Computed values

Compound; System; Theory; Remark; Result
BH₃ adsorbate on a substrate-free MoS₂ monolayer; molecularly adsorbed at 0.72 per nm²; RPBE-D3//r²SCAN+rVV10; not checked against measurements; adsorption energy E_ads, with ½ E(B₂H₆) as the adsorbate reference 0.20 eV
AlCl₃ at the mono-H-terminated Si(110) surface, one H per topmost Si; molecularly adsorbed at 0.80 per nm²; rev-vdW-DF2//r²SCAN+rVV10; not checked against measurements; adsorption energy E_ads, with ½ E(Al₂Cl₆) as the adsorbate reference 0.01 eV
AlMe2Cl adsorbed on fluorinated α-Al2O3(0001), with 5.1 terminal F and 5.1 bridging F per nm²; coverage 0.73 per nm², intact; r²SCAN+rVV10; not checked against measurements; adsorption energy referenced to ½ [Me2AlCl]2 -1.05 eV
AlMe2Cl adsorbed on α-cristobalite SiO2(101) with 4.9 NH2 per nm²; molecularly adsorbed at 0.61 per nm²; RPBE-D3//r²SCAN+rVV10; "not checked against measurements; the surface is metastable, as it has a lower form"; adsorption energy referenced to ½ [Me2AlCl]2 -1.05 eV
F adsorbed on Ir(111); fluorine in the energetically favored site, area density 1.7 nm⁻²; RPBE on rescaled rev-vdW-DF2 geometries; the same calculation in rev-vdW-DF2 missed its lab check on pure metals; adsorption energy (F taken from gaseous HF minus ½ H2, negative if exothermic) 0.43 eV
B adsorbed on Mo(110); boron in the energetically favored site, area density 1.8 nm⁻²; rev-vdW-DF2; this method missed its lab check on pure metals; adsorption energy of B relative to gas-phase BH₃ − 3/2 H₂ (negative = exothermic) -0.94 eV
atomic P on the Ni-terminated δ-Ni2Si(100) surface; axes b < a < c, 1.9 P atoms/nm², most stable site; rev-vdW-DF2; "this method missed its lab check on pure metals; the clean slab may be magnetic"; adsorption energy of P relative to gas-phase PH₃ − 3/2 H₂ (negative = exothermic) -1.43 eV
one Ar atom on unsupported defective graphene (single C vacancy); -; rev-vdW-DF2 on r²SCAN+rVV10 geometries; r2SCAN+rVV10 missed its lab check on the few such cases measured; adsorption energy at the physisorption minimum (negative for binding) -0.092 eV